Simulation summary

We ran DFT-r2SCAN on orthorhombic BaMg4Pd [#51] and found that its mean Bader charge (Ba) is 1.02 e, its mean Bader charge (Mg) is 0.74 e and its mean Bader charge (Pd) is -4.00 e. We ran DFT-r2SCAN on orthorhombic SrLaPd10 [#47] and found that its mean Bader charge (Sr) is 1.44 e, its mean Bader charge (La) is 1.71 e and its mean Bader charge (Pd) is -0.32 e. When monoclinic Tl2USnTe4 [#10] is calculated with r²SCAN+rVV10, the mean Bader charge (Tl) is 0.47 e, the mean Bader charge (U) is 1.74 e, the mean Bader charge (Sn) is 0.74 e and the mean Bader charge (Te) is -0.85 e. When orthorhombic V4Rh3Ir [#26] is calculated with DFT-r2SCAN, the mean Bader charge (V) is 1.10 e, the mean Bader charge (Rh) is -0.99 e and the mean Bader charge (Ir) is -1.42 e. We ran r²SCAN+rVV10 on orthorhombic Ba2MgAlTe5 [#36] and found that its mean Bader charge (Ba) is 1.39 e, its mean Bader charge (Mg) is 1.63 e, its mean Bader charge (Al) is 1.95 e and its mean Bader charge (Te) is -1.27 e. When Rb3KMg2Sn2 [Pm] is calculated with DFT-r2SCAN, the mean Bader charge (Rb) is 0.69 e, the mean Bader charge (K) is 0.74 e, the mean Bader charge (Mg) is 1.05 e and the mean Bader charge (Sn) is -2.46 e. We ran DFT-r2SCAN on AgCu2O2(SO4)2 [C2/m] and found that its mean Bader charge (Ag) is 0.87 e, its mean Bader charge (Cu) is 1.42 e, its mean Bader charge (S) is 4.03 e and its mean Bader charge (O) is -1.18 e. When trigonal TiNb3C2As2 [#156] is calculated with DFT-r2SCAN, the mean Bader charge (Ti) is 1.58 e, the mean Bader charge (Nb) is 1.50 e, the mean Bader charge (C) is -1.90 e and the mean Bader charge (As) is -1.14 e. We ran DFT-r2SCAN on Ta2Nb10RuAu3 [Pmmm] and found that its mean Bader charge (Ta) is 0.54 e, its mean Bader charge (Nb) is 0.61 e, its mean Bader charge (Ru) is -1.70 e and its mean Bader charge (Au) is -1.82 e. When monoclinic KCuSbI6 [#5] is calculated with r²SCAN+U+rVV10, the mean Bader charge (K) is 0.88 e, the mean Bader charge (Cu) is 0.38 e, the mean Bader charge (Sb) is 1.03 e and the mean Bader charge (I) is -0.38 e. We ran DFT-r2SCAN on YIrZn2 [Pnma] and found that its mean Bader charge (Y) is 1.69 e, its mean Bader charge (Ir) is -1.68 e and its mean Bader charge (Zn) is -0.01 e. We ran r²SCAN+rVV10 on trigonal RaSr2S3 [#164] and found that its mean Bader charge (Ra) is 1.47 e, its mean Bader charge (Sr) is 1.53 e and its mean Bader charge (S) is -1.51 e. We ran r²SCAN+rVV10 on Ba6PtAs2N [P21/c] and found that its mean Bader charge (Ba) is 1.21 e, its mean Bader charge (Pt) is -1.65 e, its mean Bader charge (As) is -1.87 e and its mean Bader charge (N) is -1.84 e. We ran DFT-r2SCAN on tetragonal Sr2Ag3AuSn4 [#115] and found that its mean Bader charge (Sr) is 1.43 e, its mean Bader charge (Ag) is -0.56 e, its mean Bader charge (Au) is -0.94 e and its mean Bader charge (Sn) is -0.06 e. We ran r²SCAN+rVV10 on rhombohedral Rb2Na2CdP2 [#166] and found that its mean Bader charge (Rb) is 0.72 e, its mean Bader charge (Na) is 0.81 e, its mean Bader charge (Cd) is 0.03 e and its mean Bader charge (P) is -1.54 e. We ran DFT-r2SCAN on orthorhombic Co5Ga3 [#65] and found that its mean Bader charge (Co) is -0.17 e and its mean Bader charge (Ga) is 0.28 e. We ran DFT-r2SCAN on La2Pt3InAl4 [P-4m2] and found that its mean Bader charge (La) is 1.58 e, its mean Bader charge (Pt) is -2.91 e, its mean Bader charge (In) is -0.69 e and its mean Bader charge (Al) is 1.56 e. When tetragonal VFeNiPt [#119] is calculated with DFT-r2SCAN, the mean Bader charge (V) is 1.16 e, the mean Bader charge (Fe) is 0.32 e, the mean Bader charge (Ni) is -0.21 e and the mean Bader charge (Pt) is -1.26 e. We ran DFT-r2SCAN on Gd5O4(TeO3)2Cl3 [C2/m] and found that its mean Bader charge (Gd) is 2.18 e, its mean Bader charge (Te) is 2.37 e, its mean Bader charge (Cl) is -0.77 e and its mean Bader charge (O) is -1.33 e. When monoclinic KCmSiS4 [#4] is calculated with r²SCAN+rVV10, the mean Bader charge (K) is 0.85 e, the mean Bader charge (Cm) is 1.89 e, the mean Bader charge (Si) is 2.71 e and the mean Bader charge (S) is -1.36 e. When tetragonal La2Rh3SnGe4 [#115] is calculated with DFT-r2SCAN, the mean Bader charge (La) is 1.56 e, the mean Bader charge (Rh) is -0.88 e, the mean Bader charge (Sn) is 0.14 e and the mean Bader charge (Ge) is -0.16 e. We ran DFT-r2SCAN on NiCuAu2 [Cmmm] and found that its mean Bader charge (Ni) is 0.31 e, its mean Bader charge (Cu) is 0.39 e and its mean Bader charge (Au) is -0.35 e. We ran DFT-r2SCAN on NdRuSi [P4/nmm] and found that its mean Bader charge (Nd) is 1.32 e, its mean Bader charge (Ru) is -1.01 e and its mean Bader charge (Si) is -0.31 e. We ran r²SCAN+U on orthorhombic LiCdNp2O8 [#35] and found that its mean Bader charge (Li) is 0.93 e, its mean Bader charge (Cd) is 1.43 e, its mean Bader charge (Np) is 2.90 e and its mean Bader charge (O) is -1.02 e.